PbLu15W7TcO48 in P1 was studied in r²SCANh, where its formation energy equals -3.12 eV per atom.

Within r²SCAN+D4, BiCdO2Br in P4mm is found to have a formation energy of -1.28 eV per atom.

TiGaSb in P4/nmm was studied in r²SCAN, where its formation energy equals -0.34 eV per atom.

Rb6K12Tm5AuV12O48 in C2/m was studied in r²SCAN, where its formation energy equals -2.70 eV per atom.

Within r²SCAN, W35C37 in P3m1 is found to have a formation energy of -0.07 eV per atom.

Within r²SCAN, Y8Bi7Te9 in P-4m2 is found to have a formation energy of -1.20 eV per atom.

Hf2Pt6B in Fm-3m was studied in r²SCAN, where its formation energy equals -0.79 eV per atom.

Within r²SCAN, Cu2CdGeTe2S2 in C2 is found to have a formation energy of -0.35 eV per atom.

Within r²SCAN+rVV10, Ra2CdO3 in Pnma is found to have a formation energy of -2.21 eV per atom.

K2SbAsF10 in P1 was studied in r²SCAN+rVV10, where its formation energy equals -2.70 eV per atom.

K2PdSb2 in Cmcm was studied in r²SCAN, where its formation energy equals -0.59 eV per atom.

GdScN2 in R-3m was studied in r²SCAN, where its formation energy equals -1.90 eV per atom.

Within r²SCAN, Ni6Ru2Al7Si2 in P-31m is found to have a formation energy of -0.63 eV per atom.

Lu16W7ReO47N in P1 was studied in r²SCANh, where its formation energy equals -3.18 eV per atom.

LiScTe2 in P3m1 was studied in r²SCAN, where its formation energy equals -1.36 eV per atom.

Within r²SCAN, FeCo5Si2 in P4/mmm is found to have a formation energy of -0.34 eV per atom.